Computed values

* YC (Cmcm), on the lattice of YB: HSE03 density of states N(E) averaged over approximately EF ± 0.2 eV 0.457 states/eV per atom, Fermi-surface average of vF 4.923 10⁵ m/s
* Mo6NbV (Amm2): r2SCAN density of states N(E) averaged over approximately EF ± 0.2 eV 0.501 states/eV per atom
* AgIr2In3 (P4/mmm): LAK density of states N(E) averaged over approximately EF ± 0.2 eV 0.334 states/eV per atom
* Ag4Si (Cmmm), on the lattice of Pd4Si: WC density of states N(E) averaged over approximately EF ± 0.2 eV 0.307 states/eV per atom